First-principles data

With optB88-vdW//rev-vdW-DF2, we obtain for the reaction Ru(Me-amd)2(CO)2* → Ru(Me-amd)2(CO)* + CO* on Al-terminated RuAl(100) precovered with 14.9 Al per nm² (1.61 nm² cell, Me-amd: N,N'-dimethylacetamidinate) (remark: the same calculation in rev-vdW-DF2 missed its lab check on clean surfaces' barriers; the surface itself rearranges; the saddle has no imaginary mode on a rigid slab; the layer is metastable; an earlier saddle may be higher) an activation barrier relative to the adsorbed reactant of 0.71 eV.
Calculations on the reaction TiBr4* → TiBr3* + Br* on Si-terminated C49-TiSi2(021) (axes a < c < b) with optB88-vdW//rev-vdW-DF2 (remark: the same calculation in rev-vdW-DF2 missed its lab check; an adsorbed state has a lower form, perhaps behind a barrier; DFT didn't follow the whole path) yield an activation barrier relative to the adsorbed reactant of 0.07 eV.
Calculations on the reaction Rh(CH2CHCHCH)(Cp)* → Rh(Cp)* + CH2CHCHCH* on Rh(100) with optB88-vdW//rev-vdW-DF2 (remark: the same calculation in rev-vdW-DF2 missed its lab check; an adsorbate's ring lies on the surface, and has nearly left its metal; the barrier may be too low, as DFT didn't follow the whole path) yield an activation barrier relative to the adsorbed reactant of 0.87 eV.
Calculations on HCOOH* decomposition to CHOH* and O* on the (211) face of iridium carrying 1.6 acetylacetonate groups per square nanometer (1.82 nm² cell, acac: acetylacetonate) with RPBE//rev-vdW-DF2 (remark: the layer rearranges into a lower form than its reference; the layer has a lower arrangement that the search missed; counts from the reactant's rearranged layer; the top may be too high, as its layer is in a higher form than the reactant's; the search may have missed a lower arrangement of the layer) yield an activation barrier relative to the adsorbed reactant of 0.82 eV.
With rev-vdW-DF2, we obtain for the reaction Ru(cymene)(chd)* → Ru(cymene)* + chd* on Ru(10-15) precovered with 5.9 NH per nm² (1.69 nm² cell, chd: 1,3-cyclohexadiene, cymene: p-cymene) (remark: this method missed its lab check on clean surfaces' barriers; the layer rearranges into a higher form than its reference, and a lower one may exist; an adsorbate's ring lies on the surface, and has nearly left its metal; an adsorbed state may be short-lived; the search may have missed a lower arrangement of the layer) an activation barrier relative to the adsorbed reactant of 0.20 eV.
With r2SCAN+rVV10//rev-vdW-DF2, we obtain for Si2Cl6(ads) → SiCl2SiCl3(ads) + Cl(ads) on Si-terminated CoSi2(111), CH2CHCH2-precovered at 5.4 nm⁻² (1.12 nm² cell) (remark: the same calculation in rev-vdW-DF2 missed its lab check on clean surfaces' barriers; the surface itself rearranges; the barrier may be too high, as the path starts above the reactants' lowest state; the layer rearranges into a higher form than its reference, and a lower one may exist; the barrier may be too low, as DFT didn't follow the whole path) an activation barrier relative to the adsorbed reactant of 1.62 eV.
With RPBE//rev-vdW-DF2, we obtain for SiH3N(CH3)2(ads) → SiH2N(CH3)2(ads) + H(ads) on Si-terminated NiSi2(111), PF3-precovered at 1.7 nm⁻² (1.15 nm² cell) (remark: an adsorbed state may be short-lived; the barrier may be too high, as the path starts above the reactants' lowest state; the saddle has no imaginary mode on a rigid slab) an activation barrier relative to the adsorbed reactant of 0.50 eV.
With r2SCAN+rVV10//rev-vdW-DF2, we obtain for the reaction MoO2(acac)2* → MoO(acac)2* + O* on Mo(110) precovered with 11.4 Si per nm² (1.75 nm² cell, acac: acetylacetonate) (remark: the same calculation in rev-vdW-DF2 missed its lab check on clean surfaces' barriers; the surface itself rearranges; only an estimate, as no saddle converged) an activation barrier relative to the adsorbed reactant of 1.24 eV and an ETS − E(gas-phase reactant) of -2.66 eV.
With rev-vdW-DF2, we obtain for the reaction Hf(cyclo[C(CH2)CHCHCHCH])(CH3O)(MeCp)(CH3)* → Hf(CH3O)(MeCp)(CH3)* + cyclo[C(CH2)CHCHCHCH]* on Hf/N-terminated HfN(100) (remark: this method missed its lab check; an adsorbate's ring lies on the surface, and has nearly left its metal; the saddle has no imaginary mode on a rigid slab) an activation barrier relative to the adsorbed reactant of 0.42 eV.
With optB88-vdW//rev-vdW-DF2, we obtain for Al(CH3)2Cl(ads) → Al(CH3)2(ads) + Cl(ads) on Al-terminated Al3Ta(110), N(CH3)2-precovered at 3.6 nm⁻² (1.4 nm² cell) (remark: the same calculation in rev-vdW-DF2 missed its lab check on clean surfaces' barriers; the layer rearranges into a higher form than its reference, and a lower one may exist) an activation barrier relative to the adsorbed reactant of 0.53 eV and an ETS − E(gas-phase reactant) of -0.19 eV.
Calculations on the reaction AlI2* → AlI* + I* on Al-terminated Ni2Al3(10-11) with r2SCAN+rVV10//rev-vdW-DF2 (remark: the same calculation in rev-vdW-DF2 missed its lab check) yield an activation barrier relative to the adsorbed reactant of 0.01 eV.
With optB88-vdW//rev-vdW-DF2, we obtain for the NiCl–Cl bond-breaking step NiCl2* → NiCl* + Cl* on Ni-terminated δ-Ni2Si(100) (b < a < c) with 5.7 I nm⁻² preadsorbed (1.05 nm² cell) (remark: the same calculation in rev-vdW-DF2 missed its lab check on clean surfaces' barriers; it may split as it lands; the barrier may be too low, as DFT didn't follow the whole path) an activation barrier relative to the adsorbed reactant of 0.84 eV.
Calculations on the reaction Si3H8* → SiH3SiH2* + SiH3* on Co/Si-terminated CoSi(100) precovered with 3.2 Me-amd per nm² (1.56 nm² cell, Me-amd: N,N'-dimethylacetamidinate) with optB88-vdW//rev-vdW-DF2 (remark: the same calculation in rev-vdW-DF2 missed its lab check on clean surfaces' barriers; it may split as it lands; the layer has a lower arrangement that the search missed; the barrier may be far too high, as the path may not begin at the reactant's lowest pose; the barrier may be too low, as DFT didn't follow the whole path) yield an activation barrier relative to the adsorbed reactant of 2.19 eV.
Calculations on Si2H6(ad) → SiH3SiH2(ad) + H(ad) on Ni/Si-terminated NiSi(111) precovered with CH2CHCH2 at 1.7 × 10¹⁴ cm⁻² (1.16 nm² cell) with RPBE//rev-vdW-DF2 (remark: an adsorbed state may be short-lived; it may split as it lands; the reactant is unbound in this method, so this means little) yield an activation barrier relative to the adsorbed reactant of 0.14 eV.
With RPBE//rev-vdW-DF2, we obtain for the reaction Al(CH3CH(CH2)CH3)F* → Al(CH3CH(CH2)CH3)* + F* on Al-terminated NiAl(100) an activation barrier relative to the adsorbed reactant of 0.30 eV.
With RPBE//rev-vdW-DF2, we obtain for cyclo[CCH2CH2CHCHCH2CH2CH](ads) → cyclo[CCH2CHCHCHCH2CH2CH](ads) + H(ads) over Al/Cu-terminated θ-CuAl2(101) an activation barrier relative to the adsorbed reactant of 1.37 eV.
With r2SCAN+rVV10//rev-vdW-DF2, we obtain for the reaction SiCl2CH3* → CH3* + SiCl2* on Si-terminated Mo5Si3(110) (remark: the same calculation in rev-vdW-DF2 missed its lab check) an activation barrier relative to the adsorbed reactant of 1.19 eV.
With optB88-vdW//rev-vdW-DF2, we obtain for Si3H8* dissociation into SiH3SiHSiH3* and H* on Si-terminated Mo3Si(110) with 17.0 preadsorbed O atoms per nm² (1.35 nm² cell) (remark: the same calculation in rev-vdW-DF2 missed its lab check on clean surfaces' barriers; the surface itself rearranges; the layer rearranges into a lower form than its reference; an adsorbed state may be short-lived; it may split as it lands; the layer has a lower arrangement that the search missed; the saddle has no imaginary mode on a rigid slab; counts from the reactant's rearranged layer; the top may be too high, as its layer is in a higher form than the reactant's; the search may have missed a lower arrangement of the layer; may include a further rebuilding of the surface) an activation barrier relative to the adsorbed reactant of 1.48 eV.
With RPBE//rev-vdW-DF2, we obtain for the reaction Al(C2H5)(acac)* → Al(acac)* + C2H5* on Al/Cu-terminated η2-CuAl(001) (axes b < c < a) (acac: acetylacetonate) (remark: the barrier may be too low, as DFT didn't follow the whole path; a much lower path may exist) an activation barrier relative to the adsorbed reactant of 1.30 eV.
Calculations on SiH2Cl2* → SiHCl2* + H* on Si-terminated IrSi(011) (b < a < c) with 19.1 Ir nm⁻² preadsorbed (1.57 nm² cell) with r2SCAN+rVV10//rev-vdW-DF2 (remark: the same calculation in rev-vdW-DF2 missed its lab check on clean surfaces' barriers; the surface itself rearranges; it may split as it lands; the saddle is mainly another motion than the bond's breaking) yield an activation barrier relative to the adsorbed reactant of 0.07 eV.
With RPBE//rev-vdW-DF2, we obtain for HBr* → Br* + H* on D0₂₃-ZrAl3(110), Al termination an activation barrier relative to the adsorbed reactant of 0.09 eV and an ETS − E(gas-phase reactant) of 0.09 eV.
With rev-vdW-DF2, we obtain for the reaction Si3H8* → SiH3SiH2* + SiH3* on Si-terminated PtSi(011) (axes b < a < c) precovered with 15.8 Si per nm² (1.58 nm² cell) (remark: this method missed its lab check on clean surfaces' barriers; the search may have missed a lower arrangement of the layer) an activation barrier relative to the adsorbed reactant of 1.00 eV and an ETS − E(gas-phase reactant) of 0.44 eV.